DFT results

Sc2Rh5GeB2 in P4/mbm
functional: r2SCAN
Sc 3d orbital occupancy per atom: 1.7
occupied Sc 3d band center relative to the Fermi level: -3.10 eV
Rh 4d orbital occupancy per atom: 8.3
occupied Rh 4d band center relative to the Fermi level: -3.42 eV
Ge 4s orbital occupancy per atom: 1.3
occupied Ge 4s band center relative to the Fermi level: -9.95 eV

ScMgCu4Sn2 in P4/mmm
functional: r2SCAN
Sn 5p orbital occupancy per atom: 3.7
occupied Sn 5p band center relative to the Fermi level: -3.92 eV

BaPdZnAl in R3m
functional: r2SCAN
Al 3p orbital occupancy per atom: 2.9
occupied Al 3p band center relative to the Fermi level: -2.41 eV

YMgAgGa in F-43m
functional: r2SCAN
Y 4d orbital occupancy per atom: 2.5
occupied Y 4d band center relative to the Fermi level: -2.38 eV
Ag 4d orbital occupancy per atom: 9.8
occupied Ag 4d band center relative to the Fermi level: -5.41 eV
Ga 4s orbital occupancy per atom: 1.4
occupied Ga 4s band center relative to the Fermi level: -6.49 eV